Calculated properties

LaCr4C4 (space group I4/m) was studied in r²SCAN, where its stiffness coefficient c16 equals -4.8 GPa.
Within r²SCAN, TiPd3Zn2 (space group P4/mmm) is found to have a stiffness coefficient c11 of 249 GPa, a stiffness coefficient c12 of 98.3 GPa, a stiffness coefficient c13 of 144 GPa, a stiffness coefficient c33 of 203 GPa, a stiffness coefficient c44 of 88.0 GPa and a stiffness coefficient c66 of 53.7 GPa.
Within r²SCAN, LaRhGe2 (space group Cmcm) is found to have a stiffness coefficient c44 of 49.0 GPa, a stiffness coefficient c55 of 27.3 GPa and a stiffness coefficient c66 of 49.1 GPa.
Y6PtSb2 (space group P-62m) was studied in r²SCAN+rVV10, where its stiffness coefficient c11 equals 117 GPa, its stiffness coefficient c12 equals 49.0 GPa, its stiffness coefficient c13 equals 49.4 GPa, its stiffness coefficient c33 equals 105 GPa and its stiffness coefficient c44 equals 49.7 GPa.
Within r²SCAN, Ca3Ge5 (space group P-62m) is found to have a stiffness coefficient c11 of 90.1 GPa, a stiffness coefficient c12 of 22.2 GPa, a stiffness coefficient c13 of 22.6 GPa, a stiffness coefficient c33 of 99.3 GPa and a stiffness coefficient c44 of 33.6 GPa.
Within r²SCAN, BaMg2Al (space group Cmcm) is found to have a stiffness coefficient c44 of 11.4 GPa, a stiffness coefficient c55 of 35.5 GPa and a stiffness coefficient c66 of 17.4 GPa.
Within r²SCAN+rVV10, BiSe2 (bismuth diselenide) (space group C2/m) is found to have a stiffness coefficient c44 of 35.3 GPa, a stiffness coefficient c55 of 6.8 GPa, a stiffness coefficient c66 of 10.6 GPa, a stiffness coefficient c15 of 2.2 GPa, a stiffness coefficient c25 of -6.3 GPa and a stiffness coefficient c35 of -6.1 GPa.
TiPd2Pt9 (space group P4/mmm) was studied in r²SCAN, where its stiffness coefficient c11 equals 331 GPa, its stiffness coefficient c12 equals 216 GPa, its stiffness coefficient c13 equals 206 GPa, its stiffness coefficient c33 equals 336 GPa, its stiffness coefficient c44 equals 88.9 GPa and its stiffness coefficient c66 equals 106 GPa.